{"formula": "(001)-oriented Ti3Pd2 surface", "sg": "P4/mmm, #123", "xc": "r2SCAN", "surface formation energy [J/m2]": 1.88}
{"formula": "PdSnF6", "sg": "R-3", "xc": "r²SCAN+rVV10", "V/N [Å³/atom]": 13.5}
{"formula": "NbIrGe", "sg": "Pnma", "case": "interstitial He", "xc": "r2SCAN", "remark": "in a cell of 24 atoms", "binding energy (BE) of one additional He atom [eV]": -3.82, "effective volume of one added helium atom [Å3]": 7.0}
{"formula": "Ag2CdGeTe3Se", "sg": "Cm", "xc": "r²SCAN+rVV10", "shear modulus of elasticity [GPa]": 13, "tensile modulus [GPa]": 36}
{"formula": "CdGa4Sb4S", "sg": "Cm, #8", "xc": "r2SCAN", "formation energy per atom [eV per atom]": -0.32}
{"formula": "(111)-oriented G-phase Zr6Ni16Si7 surface", "case": "spin-unpolarized", "xc": "r2SCAN", "surface formation energy [J/m2]": 2.43}
{"formula": "CaCu6O8", "sg": "Fm-3m, #225", "case": "aluminum interstitial", "xc": "r2SCAN", "single-Al insertion potential [V]": 1.76, "effective volume of one added aluminum atom [Å3]": 37.1, "change in total magnetization of the cell upon insertion of one Al atom [Bohr magnetons]": -0.74}
{"formula": "Ba2FeNbO6", "sg": "Fm-3m", "xc": "r²SCANh", "largest local moment [Bohr magnetons]": 4.04, "magnetization [T]": 0.00, "energy of the lowest non-ferromagnetic order relative to the ferromagnetic state [meV per magnetic atom]": -22}
{"formula": "La3AlTe6", "sg": "Cmc2_1, #36", "xc": "HSE06", "computed direct band gap [eV]": 1.87, "bandgap calculated with spin–orbit coupling (SOC) [eV]": 1.56}
{"formula": "(113)-oriented AgAu5Si surface", "sg": "P4/mmm, #123", "xc": "r2SCAN", "surface formation energy [J/m2]": 0.89}
{"formula": "Tb2NiRh2", "sg": "Cmce, #64", "xc": "r2SCAN", "density [g/cm3]": 10.27, "E_compound − E_competing phases [meV/atom]": 47, "DOS at the Fermi level [per eV per atom]": 0.50}
{"formula": "ScAl3N4", "sg": "Pm", "xc": "r²SCAN+rVV10", "V/N [Å³/atom]": 11.3}
{"formula": "(100)-oriented Ti3MoRe2 surface", "sg": "Cmmm, #65", "xc": "r2SCAN", "WF [eV]": 4.64}
{"formula": "HoAuS2", "sg": "P3m1, #156", "xc": "r²SCAN+rVV10", "V/N [Å³/atom]": 22.2}
{"formula": "(110)-oriented full-Heusler Co2MnGa surface", "xc": "r2SCAN", "surface formation energy [J/m2]": 2.07}
{"formula": "Sr2BeN2", "sg": "I4/mmm", "xc": "r2SCAN", "V/N [Å³/atom]": 17.2}